Simulation summary

Cu2HfTe3 [C2/m]; HSE06 with spin–orbit coupling; undoped Seebeck coefficient (third, 300 K): 212 μV/K; undoped Seebeck coefficient (third, 600 K): 205 μV/K; undoped Seebeck coefficient (third, 900 K): 192 μV/K
In₃Hg₂Ag₃Te₈ [P4̄]; HSE06 with spin–orbit coupling; undoped Seebeck coefficient (a, 300 K): -622 μV/K; undoped Seebeck coefficient (a, 600 K): -299 μV/K; undoped Seebeck coefficient (a, 900 K): -196 μV/K; undoped Seebeck coefficient (c, 300 K): -601 μV/K; undoped Seebeck coefficient (c, 600 K): -298 μV/K; undoped Seebeck coefficient (c, 900 K): -200 μV/K
ordered Sb₂Se₀.₇₅S₂.₂₅ [P1̄]; HSE06 hybrid DFT; undoped Seebeck coefficient (900 K): -649 μV/K
BiOS [I4/mmm]; r²SCAN with spin–orbit coupling (remark: The undoped crystal's own electrons and holes change the coefficient by 10 μV/K or more up to 10¹⁹ per cm³ at 600 K and up to 10²⁰ at 900 K, and the second set's often at heavier doping and lower temperature too. Those values hang on the gap, and on giving electrons and holes the same relaxation time. r2SCAN usually makes a gap too narrow. HSE06 gives these bands a gap of 0.92 eV); undoped Seebeck coefficient (a, 300 K): -70 μV/K; undoped Seebeck coefficient (a, 600 K): -33 μV/K; undoped Seebeck coefficient (a, 900 K): -19 μV/K; undoped Seebeck coefficient (c, 300 K): 244 μV/K; undoped Seebeck coefficient (c, 600 K): 28 μV/K; undoped Seebeck coefficient (c, 900 K): -41 μV/K
perovskite HfSrS₃; r²SCAN with spin–orbit coupling; undoped Seebeck coefficient (a, 900 K): -626 μV/K; undoped Seebeck coefficient (b, 900 K): -655 μV/K; undoped Seebeck coefficient (c, 900 K): -444 μV/K
In₂SiTe₆ [C2/c]; r²SCAN with spin–orbit coupling (remark: The undoped crystal's own electrons and holes change the coefficient by 10 μV/K or more up to 10¹⁹ per cm³ at 900 K, and the second set's often at heavier doping and lower temperature too. Those values, of which some even have their sign reversed, hang on the gap, and on giving electrons and holes the same relaxation time. r2SCAN usually makes a gap too narrow. HSE06 gives these bands a gap of 1.22 eV); undoped Seebeck coefficient (best conducting, 600 K): -659 μV/K; undoped Seebeck coefficient (best conducting, 900 K): -448 μV/K; undoped Seebeck coefficient (second, 600 K): 43 μV/K; undoped Seebeck coefficient (second, 900 K): 104 μV/K; undoped Seebeck coefficient (third, 600 K): 242 μV/K; undoped Seebeck coefficient (third, 900 K): 168 μV/K
MgBeSn2As4 [I-4]; r²SCAN with spin–orbit coupling (remark: The undoped crystal's own electrons and holes change the coefficient by 10 μV/K or more up to 10¹⁸ per cm³ at 900 K, and the second set's often at heavier doping and lower temperature too. Those values hang on the gap, and on giving electrons and holes the same relaxation time. r2SCAN usually makes a gap too narrow. HSE06 gives these bands a gap of 1.20 eV); undoped Seebeck coefficient (600 K): -303 μV/K; undoped Seebeck coefficient (900 K): -179 μV/K
Pt₄ZrHf₂Sb₄ [I4̄2m]; r²SCAN with spin–orbit coupling (remark: The undoped crystal's own electrons and holes change the coefficient by 10 μV/K or more up to 10¹⁸ per cm³ at 900 K, and the second set's often at heavier doping and lower temperature too. Those values hang on the gap, and on giving electrons and holes the same relaxation time. HSE06 gives these bands a gap of 1.33 eV); undoped Seebeck coefficient (600 K): 81 μV/K; undoped Seebeck coefficient (900 K): 17 μV/K